First-principles data

We ran DFT-r2SCAN on tetragonal Pt3YSi (P4mm) (remark: metallic, and in good metals electrons carry most of the heat) and found that its bulk over shear modulus is 2.38, its longitudinal sound speed is 4.54 km/s, its transverse sound speed is 2.36 km/s, its mean sound speed is 2.64 km/s, its Debye temperature is 302 K and its minimum lattice thermal conductivity is 0.76 W/(m K).
We ran r2SCAN+rVV10 on orthorhombic SnK4Te2Se2 (Pnma) and found that its volume is 37 Å³/atom.
We ran DFT-r2SCAN on LaIrPtAl2 (P4/nmm) and found that its colour CIELAB (L*) is 78, its colour CIELAB (a*) is 1, its colour CIELAB (b*) is 2 and its colour CIELAB (C*) is 2.
When triclinic Tc2PdTlO8 (P-1) is calculated with DFT-r2SCAN, the hole mass (at 9° from b) is 2.3 m_e, the hole mass (at 15° from [1−1−1]) is 6.4 m_e and the hole mass (at 24° from a) is 20 m_e.
We ran DFT-r2SCAN on Mg2Pd4Sn3 (C2/m) and found that its interband ε2 (0.5 eV) is 67, its interband ε2 (0.75 eV) is 42, its interband ε2 (1 eV) is 31, its interband ε2 (1.25 eV) is 17, its interband ε2 (1.5 eV) is 14 and its interband ε2 (2 eV) is 15.
When tetragonal AlGaIrNi (P4mm) is calculated with DFT-r2SCAN, the states at the Fermi level per eV per atom of its element (Ni 3d) is 0.49, the states at the Fermi level per eV per atom of its element (Ir 5d) is 0.39, the states at the Fermi level per eV per atom of its element (Ga 4s) is 0.036, the states at the Fermi level per eV per atom of its element (Ga 4p) is 0.18 and the states at the Fermi level per eV per atom of its element (Al 3p) is 0.17.
We ran DFT-r2SCAN on triclinic In2Co2Y5 (P-1) and found that its states at the Fermi level per eV per atom of its element (Y 4d) is 0.49, its states at the Fermi level per eV per atom of its element (Co 3d) is 0.45, its states at the Fermi level per eV per atom of its element (In 5s) is 0.021 and its states at the Fermi level per eV per atom of its element (In 5p) is 0.33.
We ran DFT-r2SCAN on SrCa5Ga6 (Cmmm) and found that its width of hyperbolic range is 0.00 eV and its mean interband ε2 from 800 to 2500 nm is 25.
We ran DFT-r2SCAN on tetragonal Ga2Cu5Ti (P4/mmm) and found that its reflectance (450 nm) is 53 %, its reflectance (550 nm) is 49 %, its reflectance (633 nm) is 47 % and its reflectance (650 nm) is 48 %.
When trigonal Cd2SrSb2 (P-3m1) is calculated with r2SCAN+rVV10, the field gradient Vzz (Sb) is -2.16 ×10²¹ V/m², the field gradient's asymmetry (Sb) is 0.00, the quadrupole coupling size (Sb) is 28.3 MHz and the highest NQR line (Sb) is 8.50 MHz.
When monoclinic ScBiAg2Se4 (P2/m) is calculated with DFT-r2SCAN, the electrons per atom (filled shells, Ag 4d) is 9.9, the band centre from the valence band top (filled shells, Ag 4d) is -3.78 eV, the electrons per atom (filled shells, Bi 6s) is 2.0, the band centre from the valence band top (filled shells, Bi 6s) is -10.82 eV, the electrons per atom (filled shells, Bi 6p) is 2.3 and the electrons per atom (filled shells, Sc 3d) is 1.5.
When hexagonal C3H3InO6 (P6_3) is calculated with r2SCAN+rVV10, the electrons per atom (filled shells, C 2p) is 1.9, the band centre from the valence band top (filled shells, C 2p) is -5.55 eV, the electrons per atom (filled shells, O 2p) is 4.7 and the band centre from the valence band top (filled shells, O 2p) is -2.89 eV.
We ran DFT-r2SCAN on orthorhombic Co6ZrGe6 (Immm) and found that its permittivity at 633 nm (ε1) is 6.7 and its permittivity at 633 nm (ε2) is 14.
We ran DFT-r2SCAN on orthorhombic RuHf3N (Cmcm) and found that its nearest neighbours (Hf–N) is 2.26 Å and its nearest neighbours (Hf–Ru) is 2.71 Å.
We ran DFT-r2SCAN on Sc3Cu2Al4 (C2/m) and found that its wavelength (dip in reflectance) is 440 nm and its reflectance (dip in reflectance) is 36 %.
When hexagonal Al3PtU2 (P6_3/mmc) is calculated with DFT-r2SCAN, the resistivity times mean free path along worst axis is 29.4 ×10⁻¹⁶ Ω m² and the spin polarisation of current is -38 %.